DFT results

Q: What does r2SCAN meta-GGA give for a neutral O_{i} center in L12 VIr3 (supercell of 32 atoms)?
A: The electronic density of states near the Fermi level (within about 0.4 eV) is 0.596 states/eV per atom.